- N_2O≡Al in place of N_2O≡Si• near the interface of Si₄O₅N₂ on Si(001), 4.1 Å from interface 1 on the amorphous Si₄O₅N₂ side: hybrid DFT (HSE06) (remark: one site in one model; a hybrid's energy for a metal is a doubtful reference; not checked against measurements) passivation reaction energy (negative if exothermic) exchanging atoms with fcc Al and Si (Fermi level at mid-gap of Si) -1.47 eV